According to r2SCAN, the Cu_Zn defect in wurtzite ZnO (space group P63mc) (charge +1, 2 unpaired electrons) (remark: sensitive to a small gap between the defect's levels) has an on-site force constant of Cu (softest direction) of 9.5 eV/Å², an on-site force constant of Cu (intermediate direction) of 11.4 eV/Å² and an on-site force constant of Cu (stiffest direction) of 13.0 eV/Å².